HSE06 ΔSCF on r2SCAN+rVV10 geometries gives a C atom (bonded to 3 H and N; one of 3 alike) of intact adsorbed NMe3 on dehydrated a-SiO₂ surface carrying free OH groups (1.4 per nm²) alongside strained, exposed Si atoms (adsorption density 0.69 nm⁻²) (remark: not checked against measurements; one small patch, and a learned potential made the glass; the surface is metastable, as it has a lower form) a core-level C 1s binding-energy shift (relative to C bonded to 3 H and N in gaseous NMe3) of 1.13 eV.
rev-vdW-DF2 gives an adlayer of chd on Rh(111) (1.57 nm² cell, chd: 1,3-cyclohexadiene) (remark: at best metastable in rev-vdW-DF2; a forced packing, past saturation) a work function at a coverage of 4.5 per nm² of 3.70 eV and an average QTAIM (Bader) charge per adsorbate at 4.5 nm⁻² of -0.24 e.
r²SCAN predicts that an O atom (bonded to 2 In and 1 Ga; 3.46 Å from the defect) at an O vacancy (charge +2; the missing O was bonded to 4 In; nearest metals In at 2.0 Å, In at 2.2 Å, In at 2.5 Å, Ga at 3.2 Å and In at 3.5 Å) in a-InGaO (In:Ga = 1:2) (remark: not checked against measurements; a learned potential made the glass; includes a lasting rearrangement of the glass; without the cell's charged background, about 0.2 eV higher per unit of positive charge; with the core hole its sign may differ) has an initial-state chemical shift of the O 1s binding energy from its mean in the defect-free film of -0.21 eV and an initial-state contribution to the O 1s binding energy shift, referenced to the same atom with no defect present of 0.05 eV.
ωB97M-V/SMD//B3LYP-D4 with no outer waters predicts that [Fe(NH₃)₂(H₂O)₄]^2+ + NH₃ <=> [Fe(NH₃)₃(H₂O)₃]^2+ + H₂O (aqueous) (remark: this method missed its lab check; the method's mean absolute error on like measurements is 8.1 log units) has a binding constant expressed as log10 K at 25 °C of 3.7 and a ΔrG⦵(25 °C) of -21.0 kJ/mol.
transition-state theory on optB88-vdW//r2SCAN+rVV10 predicts that 1,3-diisopropylimidazol-2-ylidene adsorbed on bare (110) face of tungsten (1.13 nm² surface unit cell, gas-phase pressure of 10 Pa) (remark: not checked against measurements) has a base-10 logarithm of the equilibrium fractional coverage of the intact adsorbate at 250 °C, without reactions of 0.0.
r²SCAN gives B_Mg in magnesium oxide (MgO) (q = +1, B displaced from the lattice site after relaxation) a B–O distance for the 3 nearest O atoms among the neighbors of B and of its initial site of 1.41 Å, a B–O stretching force constant for the 3 nearest O atoms among the neighbors of B and of its initial site of 18.9 eV/Å², a length of the 4th to 6th shortest B···O contacts among O atoms neighboring B or its site before relaxation of 2.83 Å and a B–O stretching force constant for the 4th to 6th nearest O among the neighbors of B and of its initial site of -1.6 eV/Å².
transition-state theory with Eckart tunneling on CCSD(T)//ωB97X-D3(BJ) gives the abstraction MoF₆(g) + H(g) → MoF₅(g) + HF(g) (remark: not checked against measurements; its basis overbinds saddles with such heavy atoms, so the barrier is probably too low) a log10 of the bimolecular rate constant in cm³/(molecule·s) at 100 °C (high-pressure limit) of -15.9, a log10 of the bimolecular rate constant in cm³/(molecule·s) at 200 °C (high-pressure limit) of -14.6, a log10 of the bimolecular rate constant in cm³/(molecule·s) at 300 °C (high-pressure limit) of -13.7 and a log10 of the bimolecular rate constant in cm³/(molecule·s) at 400 °C (high-pressure limit) of -13.0.
LC-ωPBE-D3(BJ)/SMD//B3LYP-D4 gives the aqueous cleavage of the Ge-Si bond of Ge(OSiH3)3-SiH3 (a cluster model of SiGe under its native oxide) by water (+3 explicit H2O, pure H2O, associative, not the lowest path found) (remark: this method missed its lab check; ωB97M-V's barriers for Ge and SiGe are far above those from measured etch rates) a largest free energy barrier at 25 °C measured from the reactants or any preceding minimum of 195.1 kJ/mol.
binary-encounter-Bethe (BEB) theory on Hartree-Fock orbitals with an ωB97M-V threshold gives gaseous Hf(NHMe)4 (name: tetrakis(methylamido)hafnium) (remark: not checked against measurements; Hartree-Fock's electronic state may differ from DFT's) a total electron impact ionisation cross-section at 10 eV of 0.779 Å², a total electron impact ionisation cross-section at 12 eV of 2.02 Å², a total electron impact ionisation cross-section at 15 eV of 4.31 Å², a total electron impact ionisation cross-section at 20 eV of 9.71 Å², a total electron impact ionisation cross-section at 30 eV of 17.5 Å² and a total electron impact ionisation cross-section at 50 eV of 24.1 Å².
r2SCAN+rVV10 gives HfI₄ on an initially clean (100) surface of TiN (adsorbed as the whole molecule, 0.86 per square nanometre) a shortest adsorbate–surface I–Ti distance of 2.98 Å, a shortest adsorbate–surface Hf–N distance of 2.05 Å and a maximum change in Hf–I bond length upon adsorption of 0.170 Å.
transition-state theory on CCSD(T)//PBE0-D3(BJ) gives the gas-phase reaction SbH2(NEtMe) → SbH3 + MeN=CHMe (remark: not checked against measurements) a log10 of the high-pressure-limit rate constant in s⁻¹ at 200 °C of -16.0, a log10 of the high-pressure-limit rate constant in s⁻¹ at 300 °C of -10.8 and a log10 of the high-pressure-limit rate constant in s⁻¹ at 400 °C of -7.2.
r2SCAN+rVV10 predicts that the reaction OH* + BuSH → SBu* + H2O (BuSH = butanethiol) on model native oxide of Mo: a-MoO₃, 4.1 OH nm⁻² (simulation cell cross-section 1.46 nm²) (remark: one patch of a glass that a learned potential made) has a Bader partial charge on the reacting O atom in the transition-state structure of -1.18 e, a Bader partial charge on the reacting S atom in the transition-state structure of -0.43 e and a Bader partial charge on the reacting H atom in the transition-state structure of 0.52 e.
HISS predicts that fluorine substituting for oxygen in amorphous indium gallium zinc oxide (In:Ga:Zn = 2:1:3) (in place of an O atom that was bonded to four In atoms at 2.15, 2.18, 2.22 and 2.28 Å) (remark: a learned potential made the glass; not checked against measurements; one site in one model) has an incorporation energy of ½F₂ into the O vacancy (initial charge +2, final charge +1, Fermi energy at the CBM, negative if exothermic) of -4.47 eV.
r2SCAN with HSE06 band edges gives Ta_Cu in cuprite Cu₂O (remark: spin-orbit coupling matters here, and is left out; less sure for a partly filled d or f shell; an unsure finite-size correction) a transition level (+3/0) above Ev of 0.61 eV and a transition level (+3/0) below Ec of 1.42 eV.
PBE0-D3(BJ)/SMD//B3LYP-D4 with 12 explicit outer waters gives the aqueous equilibrium [Cu(C2H3O2)(H2O)] + C2H3O2⁻ ⇌ [Cu(C2H3O2)2]⁻ + H2O (ligand, in any protonation state: acetate) (remark: the same calculation in ωB97M-V/SMD missed its lab check; the method's mean absolute error on like measurements is 2.2 log units) a binding constant expressed as log10 K at 25 °C of 1.2.
RPBE ΔSCF on r2SCAN+rVV10 geometries predicts that an O atom (bonded to Al and 2 Ru of the surface; one of 3 alike) of reacted O3 (split into 3 × O (on Al and Ru)) on clean RuAl(110) (adsorption density 1.00 nm⁻²) (remark: not checked against measurements; other products may be lower) has an O 1s XPS BE shift (ref. O bonded to O in O₃ gas, adsorbate-free surface WF added) of -7.22 eV.
r²SCAN predicts that a Ga atom (bonded to 4 O; 3.53 Å from the defect) at an O vacancy holding one H (charge +1; as H on metal; the missing O was bonded to 2 In, 1 Ga and 1 Zn; nearest metals In at 2.1 Å, Zn at 2.2 Å, In at 2.2 Å, Ga at 2.4 Å and In at 3.6 Å) in amorphous mixed oxide of indium, gallium and zinc in the atomic proportions 10:1:1 (remark: not checked against measurements; a learned potential made the glass; without the cell's charged background, about 0.2 eV higher per unit of positive charge; with the core hole its sign may differ) has an initial-state chemical shift of the Ga 1s binding energy from its mean in the defect-free film of -0.07 eV and an initial-state contribution to the Ga 1s binding energy shift, referenced to the same atom with no defect present of 0.05 eV.
B2GP-PLYP-D3(BJ)//ωB97X-D3(BJ) predicts that the Te(SiH₃)⁺ + SiH₃ + 2e⁻ channel in electron ionization of gas-phase Te(SiH₃)₂ (remark: not checked against measurements) has a 0 K thermochemical threshold energy of 11.16 eV.
HSE06 gives Zn_In in indium gallium zinc oxide (InGaZnO₄) [P2/m] (cation-ordered phase, lowest-total-energy configuration at each defect charge) (remark: not checked against measurements) a relaxation volume ΔV_rel of the -1 charge state, Fermi energy at the valence band edge of -4.7 Å³, a relaxation volume (charge state -1, electron reservoir at the CBM) of -8.4 Å³, a sensitivity of the defect formation energy to biaxial tensile strain in the (001) plane, charge state -1, electron chemical potential at the VBM of 30 meV/% and a dE_f/dε (uniaxial stress ∥ [100], tensile ε > 0, q = -1, EF = E_VBM) of 26 meV/%.
scalar-relativistic PBE0 predicts that a two-atom system of uncharged K and Ba in free space (lowest state found, referenced to the free atoms) (remark: not checked against measurements) has an interaction energy ΔE_int at 2 Å of 7.966 eV, an interaction energy ΔE_int at 2.2 Å of 4.531 eV, an interaction energy ΔE_int at 2.4 Å of 2.695 eV, an interaction energy ΔE_int at 2.6 Å of 1.692 eV, an interaction energy ΔE_int at 2.8 Å of 1.098 eV and an interaction energy ΔE_int at 3 Å of 0.709 eV.
r2SCAN+rVV10 gives a parallel bilayer heterostructure with the top HfSe₂ layer translated over the bottom GaSe layer from AbbA BcA to AbbA CaB stacking (stacking sequence read from the bottom up, capital letters denote anions, lattice-matched by strain) (remark: not checked against measurements; the shear stress is rough) a peak interlayer shear stress (out of AbbA BcA stacking) of 340 MPa.
r2SCAN+rVV10//rev-vdW-DF2 gives cyclo[C(O)CH2CHCHCHCHCHCH] adsorbed on Cu(111) (remark: the same calculation in rev-vdW-DF2 missed its lab check on binding energies) a harmonic Gibbs free energy of adsorption at 10 Pa and 200 °C of -0.53 eV, a harmonic Gibbs free energy of adsorption at 10 Pa and 300 °C of -0.23 eV and a harmonic Gibbs free energy of adsorption at 10 Pa and 400 °C of 0.05 eV.
a collision-limit estimate on ωB97M-V//PBE0-D3(BJ) gives the gas-phase reaction InMe2(CF3) → InMe(CF3) + Me (remark: not checked against measurements) a log10(k∞,max/s⁻¹) at 200 °C of -12.6, a log10(k∞,max/s⁻¹) at 300 °C of -7.3 and a log10(k∞,max/s⁻¹) at 400 °C of -3.6.
r2SCAN+rVV10 predicts that the band of the symmetric Si-H stretch of SiH3 bonded to Si (one mode per cell) at the reacting site before the step SiH3* → SiH* + H2(g) (at two bonded surface atoms (Si-SiH3 and Si-H)) on otherwise H-terminated Si(110) (supercell cross-section 1.3 nm²) has a bond length averaged over the stretching bonds of 1.487 Å and a bond-parallel Cartesian force constant k∥ between the two bonded atoms of 16.4 eV/Å².